Calculated properties

We ran LDA on MoKCs2Br6 [Fm-3m] and found that its highest spin moment of any atom is 2.045 Bohr magnetons.
When Cr4MnCoSe8 [F-43m] is calculated with r²SCAN (remark: not the ground state), the highest spin moment of any atom is 4.343 Bohr magnetons.